DFT results

Boltzmann equation in r2SCAN run on monoclinic Cu₂HgSnTeS₃ [Cm] (remark: without scattering by electrons) finished: ratio of the best direction's lattice thermal conductivity to the worst's at 300 K by the Boltzmann equation in r2SCAN = 1.46, lattice thermal conductivity in its worst direction at 300 K by the Boltzmann equation in r2SCAN = 1.20 W/(m K), mean lattice thermal conductivity at 300 K by the Boltzmann equation in r2SCAN = 1.49 W/(m K)
Boltzmann equation in r2SCAN run on orthorhombic CdAlON [Pmc2₁] (remark: without scattering by electrons) finished: ratio of the best direction's lattice thermal conductivity to the worst's at 300 K by the Boltzmann equation in r2SCAN = 2.44, lattice thermal conductivity in its worst direction at 300 K by the Boltzmann equation in r2SCAN = 11.94 W/(m K), mean lattice thermal conductivity at 300 K by the Boltzmann equation in r2SCAN = 19.34 W/(m K)
Boltzmann equation in r2SCAN run on orthorhombic holmium orthoferrite (remark: without scattering by spins) finished: ratio of the best direction's lattice thermal conductivity to the worst's at 300 K by the Boltzmann equation in r2SCAN = 1.08, lattice thermal conductivity in its worst direction at 300 K by the Boltzmann equation in r2SCAN = 4.70 W/(m K), mean lattice thermal conductivity in r2SCAN at 300 K = 4.88 W/(m K)
Boltzmann equation in r2SCAN run on FeSi-type RuSi [P213] finished: ratio of the best direction's lattice thermal conductivity to the worst's at 300 K by the Boltzmann equation in r2SCAN = 1.00, lattice thermal conductivity in its worst direction at 300 K by the Boltzmann equation in r2SCAN = 16.02 W/(m K), mean width of the phonons, as a share of their frequency, in r2SCAN at 300 K = 0.7 %, mean lattice thermal conductivity at 300 K by the Boltzmann equation in r2SCAN = 16.02 W/(m K)
Boltzmann equation in r2SCAN run on EuGd3S4 [Pmmm] (remark: without scattering by electrons or spins; metallic, and in good metals electrons carry most of the heat; the lattice part leaves out scattering by electrons, so may be too high) finished: ratio of the best direction's lattice thermal conductivity to the worst's at 300 K by the Boltzmann equation in r2SCAN = 1.12, lattice thermal conductivity in its worst direction at 300 K by the Boltzmann equation in r2SCAN = 53.68 W/(m K), mean lattice thermal conductivity in r2SCAN at 300 K = 57.48 W/(m K)
Boltzmann equation in r2SCAN run on orthorhombic Sc₂InO [Cmcm] (remark: without scattering by electrons; metallic, and in good metals electrons carry most of the heat; the lattice part leaves out scattering by electrons, so may be too high) finished: ratio of the best direction's lattice thermal conductivity to the worst's at 300 K by the Boltzmann equation in r2SCAN = 2.91, lattice thermal conductivity in its worst direction at 300 K by the Boltzmann equation in r2SCAN = 4.74 W/(m K), mean lattice thermal conductivity in r2SCAN at 300 K = 10.41 W/(m K)
Boltzmann equation in r2SCAN run on cubic Mg₃NiO₄ [Pm3̄m] (remark: without scattering by spins) finished: ratio of the best direction's lattice thermal conductivity to the worst's at 300 K by the Boltzmann equation in r2SCAN = 1.00, lattice thermal conductivity in its worst direction at 300 K by the Boltzmann equation in r2SCAN = 39.25 W/(m K), mean lattice thermal conductivity at 300 K by the Boltzmann equation in r2SCAN = 39.25 W/(m K), mean lattice thermal conductivity in r2SCAN at 300 K in grains of 50 nm = 13.8 W/(m K)
Boltzmann equation in r2SCAN run on Cu2SiSe3 [Cc] finished: ratio of the best direction's lattice thermal conductivity to the worst's at 300 K by the Boltzmann equation in r2SCAN = 1.17, lattice thermal conductivity in its worst direction at 300 K by the Boltzmann equation in r2SCAN = 3.32 W/(m K), mean width of the phonons, as a share of their frequency, in r2SCAN at 300 K = 3.7 %, mean lattice thermal conductivity at 300 K by the Boltzmann equation in r2SCAN = 3.60 W/(m K)
Boltzmann equation in r2SCAN run on kesterite Cu₂BeSnSe₄ finished: ratio of the best direction's lattice thermal conductivity to the worst's at 300 K by the Boltzmann equation in r2SCAN = 1.03, lattice thermal conductivity in its worst direction at 300 K by the Boltzmann equation in r2SCAN = 6.25 W/(m K), mean width of the phonons, as a share of their frequency, in r2SCAN at 300 K = 1.9 %, mean lattice thermal conductivity at 300 K by the Boltzmann equation in r2SCAN = 6.31 W/(m K)
Boltzmann equation in r2SCAN run on tetragonal Zn₂SnSiAs₄ [I4̄] finished: ratio of the best direction's lattice thermal conductivity to the worst's at 300 K by the Boltzmann equation in r2SCAN = 1.03, lattice thermal conductivity in its worst direction at 300 K by the Boltzmann equation in r2SCAN = 14.60 W/(m K), mean width of the phonons, as a share of their frequency, in r2SCAN at 300 K = 0.6 %, mean lattice thermal conductivity at 300 K by the Boltzmann equation in r2SCAN = 14.94 W/(m K)
Boltzmann equation in r2SCAN run on monoclinic HfMoSb₄ [Cm] (remark: without scattering by electrons) finished: ratio of the best direction's lattice thermal conductivity to the worst's at 300 K by the Boltzmann equation in r2SCAN = 1.15, lattice thermal conductivity in its worst direction at 300 K by the Boltzmann equation in r2SCAN = 6.84 W/(m K), mean lattice thermal conductivity at 300 K by the Boltzmann equation in r2SCAN = 7.40 W/(m K)
Boltzmann equation in r2SCAN run on orthorhombic CaGaP [Pnma] (remark: without scattering by electrons; metallic, and in good metals electrons carry most of the heat; the lattice part leaves out scattering by electrons, so may be too high) finished: ratio of the best direction's lattice thermal conductivity to the worst's at 300 K by the Boltzmann equation in r2SCAN = 1.89, lattice thermal conductivity in its worst direction at 300 K by the Boltzmann equation in r2SCAN = 3.00 W/(m K), mean lattice thermal conductivity in r2SCAN at 300 K = 3.95 W/(m K)
Boltzmann equation in r2SCAN run on BaV3O8 [P21/m] (remark: without scattering by spins) finished: ratio of the best direction's lattice thermal conductivity to the worst's at 300 K by the Boltzmann equation in r2SCAN = 2.34, lattice thermal conductivity in its worst direction at 300 K by the Boltzmann equation in r2SCAN = 0.90 W/(m K), mean lattice thermal conductivity in r2SCAN at 300 K = 1.43 W/(m K)
Boltzmann equation in r2SCAN run on orthorhombic Gd₃AlO₆ [Cmc2₁] (remark: without scattering by spins) finished: ratio of the best direction's lattice thermal conductivity to the worst's at 300 K by the Boltzmann equation in r2SCAN = 1.64, lattice thermal conductivity in its worst direction at 300 K by the Boltzmann equation in r2SCAN = 3.63 W/(m K), mean lattice thermal conductivity in r2SCAN at 300 K = 4.74 W/(m K)
Boltzmann equation in r2SCAN run on monoclinic GaAl₂As₃ [Cc] finished: ratio of the best direction's lattice thermal conductivity to the worst's at 300 K by the Boltzmann equation in r2SCAN = 1.13, lattice thermal conductivity in its worst direction at 300 K by the Boltzmann equation in r2SCAN = 37.68 W/(m K), mean width of the phonons, as a share of their frequency, at 300 K by the Boltzmann equation in r2SCAN = 0.33 %, mean lattice thermal conductivity at 300 K by the Boltzmann equation in r2SCAN = 40.77 W/(m K), mean lattice thermal conductivity in r2SCAN at 300 K in grains of 20 nm = 4.98 W/(m K)
Boltzmann equation in r2SCAN run on orthorhombic Tm₂AlS [Cmcm] (remark: without scattering by electrons; metallic, and in good metals electrons carry most of the heat; the lattice part leaves out scattering by electrons, so may be too high) finished: ratio of the best direction's lattice thermal conductivity to the worst's at 300 K by the Boltzmann equation in r2SCAN = 1.77, lattice thermal conductivity in its worst direction at 300 K by the Boltzmann equation in r2SCAN = 5.71 W/(m K), mean lattice thermal conductivity in r2SCAN at 300 K = 8.15 W/(m K)